DFT results

| formula | system | theory | remark | G_rel of the reactant complex (RC) at 25 °C, with the infinitely separated reactants set to zero [kJ mol⁻¹] | ΔG for forming the first intermediate, an adduct, from the separate reactants at 25 °C [kJ mol⁻¹] | ΔG(IM2) relative to isolated reactants (adduct, T = 25 °C) [kJ mol⁻¹] | Gibbs energy of the third transition state relative to the separated reactants (Si-H breaks and H transfer, 25 °C) [kJ/mol] | Gibbs free energy of the product complex relative to the separated reactants at 25 °C [kJ mol⁻¹] |
|---|---|---|---|---|---|---|---|---|
| Si-H cleavage by HF₂⁻(aq) in SiHF₂-H | 3 further explicit waters, etchant at 1 mol/L, associative path | PBE0-D3(BJ)/SMD//B3LYP-D4 | this method missed its lab check | 32.2 | -5.0 | 26.6 | 32.7 | -104.1 |